DFT results

crystal  system  method  remark  ΔSBH for electrons (positive = increase in effective work function) [eV]
interstitial H in the stack Mo(110)/amorphous Al2O3/Mo(110), with 6.2 additional O/nm²  1.1 Å from the electrode's outer plane at interface 1, 8.9×10¹³ per cm²  DFT (r2SCAN)  one site in one model; only its sign was checked against measurements  0.02